First-principles data

1. reaction SiH₂I₂* → SiH₂I* + I* on Ru/Si-terminated CsCl-type RuSi(110) precovered with 5.1 I per nm², simulation cell of 0.97 nm² in the surface plane: harmonic transition-state theory on rev-vdW-DF2 (remark: this method missed its lab check on clean surfaces' barriers; the barrier may be too low, as DFT didn't follow the whole path) log10 of the forward rate coefficient in s⁻¹ at 200 °C 5.6, log10 of the forward rate coefficient in s⁻¹ at 300 °C 6.7, log10 of the forward rate coefficient in s⁻¹ at 400 °C 7.6, log10 of the backward rate constant in site⁻¹ s⁻¹ at 300 °C and unit coverages 3.2, log10 γ (reaction probability per gas-phase collision with the surface, no blocking by the layer, 300 °C) -6.3
2. reaction Ni(CH3CH(CH2)CH3)Cl* + H* → NiCl* + CH3CH(CH3)CH3* on Al-terminated NiAl(100): r²SCAN+rVV10//rev-vdW-DF2 (remark: this method puts whole depositions too far uphill) energy of reaction with all species adsorbed separately 0.52 eV